Computed values

Q: What does DFT-HSE06 give for Mg3Pt2In2 (R-3m)?
A: The density of states within about 0.2 eV of the Fermi level is 0.243 states/eV per atom, the shear modulus (Hill average) is 27.85 GPa, the Young's modulus (Hill average) is 76.03 GPa, the elastic constant C11 is 161.5 GPa, the elastic constant C12 is 120.9 GPa and the elastic constant C13 is 38.39 GPa.

Task: estimate the HISS result for Ca1 La2 Mg3 Ni4 (No. 21) (with the lattice vectors of CaMg3La2Pt4).
Answer: density of states within about 0.2 eV of the Fermi level 0.496 states/eV per atom

Task: estimate the DFT-HSE06 result for Bi3 Cu4 Rb1 (No. 123) (remark: doubtful).
Answer: density of states within about 0.2 eV of the Fermi level 0.188 states/eV per atom

Task: estimate the DFT-r2SCAN result for Ge1 Ni6 Zn1 (No. 187) (with the lattice vectors of Ni6ZnSn).
Answer: density of states within about 0.2 eV of the Fermi level 0.923 states/eV per atom, spin polarisation near the Fermi level -57.34 % and largest spin moment on one atom 0.359 μB

Task: estimate the DFT-r2SCAN result for NiPd2CuSn4 (C2/m) (-1.2% uniaxial strain along [001]).
Answer: density of states within about 0.2 eV of the Fermi level 0.444 states/eV per atom, energy relative to the unstrained cell 0.581 meV/atom and uniaxial stress, positive in tension -0.811 GPa

Task: estimate the DFT-PBEsol result for N5 Ni1 Zr4 (No. 87).
Answer: density of states within about 0.2 eV of the Fermi level 0.457 states/eV per atom, spin polarisation near the Fermi level -43.48 % and largest spin moment on one atom 0.952 μB

Q: What does DFT-r2SCAN give for O6 Rb2 Ru1 Sc1 (No. 225) (with the lattice vectors of K2ScRuO6)?
A: The density of states within about 0.2 eV of the Fermi level is 0.413 states/eV per atom, the shear modulus (Hill average) is 96.57 GPa, the Young's modulus (Hill average) is 243.2 GPa, the elastic constant C11 is 321.4 GPa, the elastic constant C12 is 91.93 GPa and the elastic constant C44 is 86.05 GPa.

Q: What does DFT-PBEsol give for Al1 Mn1 S1 Sb1 (No. 160) (remark: not the ground state)?
A: The density of states within about 0.2 eV of the Fermi level is 0.195 states/eV per atom, the mean Fermi velocity is 1.800 10⁵ m/s, the spin polarisation near the Fermi level is -67.31 % and the largest spin moment on one atom is 4.123 μB.

Task: estimate the r2SCAN+D3(BJ) result for Ga1 Sb1 Se2 Te1 (No. 160) (4 GPa) (remark: doubtful: the average over energy may be far from the value at the Fermi level itself, and can even change the other way).
Answer: density of states within about 0.2 eV of the Fermi level 0.240 states/eV per atom

Task: estimate the DFT-HSE06 result for C1 Mo1 Nb1 Sn1 (No. 164).
Answer: density of states within about 0.2 eV of the Fermi level 0.446 states/eV per atom

Q: What does SCAN give for Au1 Mo1 Zr2 (No. 123)?
A: The density of states within about 0.2 eV of the Fermi level is 0.692 states/eV per atom and the mean Fermi velocity is 4.399 10⁵ m/s.

Q: What does DFT-PBEsol give for Cu6 Pt1 (No. 148)?
A: The density of states within about 0.2 eV of the Fermi level is 0.314 states/eV per atom, the shear modulus (Hill average) is 57.25 GPa, the Young's modulus (Hill average) is 155.6 GPa, the elastic constant C11 is 284.6 GPa, the elastic constant C12 is 144.3 GPa and the elastic constant C13 is 122.8 GPa.

Q: What does MVS give for Al1 C2 Hf5 (No. 187)?
A: The density of states within about 0.2 eV of the Fermi level is 0.305 states/eV per atom.

Q: What does DFT-r2SCAN give for Al1 Mg2 Zn1 (No. 99)?
A: The density of states within about 0.2 eV of the Fermi level is 0.364 states/eV per atom, the mean Fermi velocity is 9.068 10⁵ m/s and the energy relative to the P63/mmc structure is -17.66 meV/atom.

Q: What does DFT (LDA) give for C2 Ge2 Sn1 (No. 44)?
A: The density of states within about 0.2 eV of the Fermi level is 0.198 states/eV per atom.

Q: What does SCAN give for Li4Zn3 (I4/mmm)?
A: The density of states within about 0.2 eV of the Fermi level is 0.329 states/eV per atom.

Q: What does DFT-r2SCAN give for Os1 Se4 (No. 12)?
A: The density of states within about 0.2 eV of the Fermi level is 0.268 states/eV per atom.

Q: What does HISS give for Mo7 Ta1 (No. 71)?
A: The density of states within about 0.2 eV of the Fermi level is 0.365 states/eV per atom.

Q: What does DFT (LDA) give for Hf1 S1 Se5 V2 (No. 156)?
A: The density of states within about 0.2 eV of the Fermi level is 0.650 states/eV per atom, the spin polarisation near the Fermi level is 23.93 % and the largest spin moment on one atom is 1.006 μB.

Task: estimate the M06-SX result for Cr4 Mo3 (No. 12) (ε_biax = +2.25% in the (001) plane).
Answer: density of states within about 0.2 eV of the Fermi level 0.401 states/eV per atom

Task: estimate the HSE12 result for kotulskite (PdTe) (P63/mmc).
Answer: density of states within about 0.2 eV of the Fermi level 0.329 states/eV per atom and mean Fermi velocity 7.995 10⁵ m/s

Task: estimate the DFT-PBEsol result for Mg3Y3RhAgAu (P-6).
Answer: density of states within about 0.2 eV of the Fermi level 0.839 states/eV per atom

Q: What does WC give for B1 Ni2 Pd1 (No. 63) (ε_biax = +1% in the (001) plane)?
A: The density of states within about 0.2 eV of the Fermi level is 0.657 states/eV per atom.

Q: What does DFT-HSE06 give for NbSiC2 (R3m) (on the lattice of TiSiC2)?
A: The density of states within about 0.2 eV of the Fermi level is 0.302 states/eV per atom and the mean Fermi velocity is 4.659 10⁵ m/s.

Task: estimate the DFT-PBEsol result for Fe2 Ga1 La1 (No. 194) (with the lattice vectors of LaFe2Si).
Answer: density of states within about 0.2 eV of the Fermi level 0.745 states/eV per atom, spin polarisation near the Fermi level 31.62 %, shear modulus (Hill average) 43.11 GPa, Young's modulus (Hill average) 115.8 GPa, elastic constant C11 276.6 GPa and elastic constant C12 130.2 GPa

Task: estimate the DFT-HSE06 result for Ag1 Cu3 (No. 59).
Answer: density of states within about 0.2 eV of the Fermi level 0.247 states/eV per atom

Task: estimate the TPSS result for MgLaAgGa2 (I-4m2).
Answer: density of states within about 0.2 eV of the Fermi level 0.497 states/eV per atom

Task: estimate the PBEsol+SOC result for Sc2FeAg (P4/mmm).
Answer: density of states within about 0.2 eV of the Fermi level 0.546 states/eV per atom

Task: estimate the DFT (LDA) result for Al2 Ge1 O6 Zn1 (No. 187).
Answer: density of states within about 0.2 eV of the Fermi level 0.076 states/eV per atom

Q: What does SOGGA11 give for Al1 Pt1 Ru1 Ti1 (No. 119)?
A: The density of states within about 0.2 eV of the Fermi level is 0.268 states/eV per atom and the mean Fermi velocity is 6.288 10⁵ m/s.

Task: estimate the DFT-HSE06 result for C3 Cr2 Y2 (No. 12) (ε_biax = -1% in the (001) plane).
Answer: density of states within about 0.2 eV of the Fermi level 0.382 states/eV per atom, energy relative to the unstrained cell 2.621 meV/atom and mean in-plane stress, positive in tension -3.151 GPa

Q: What does DFT-PBEsol give for Cu2 In1 Li6 (No. 71)?
A: The density of states within about 0.2 eV of the Fermi level is 0.359 states/eV per atom.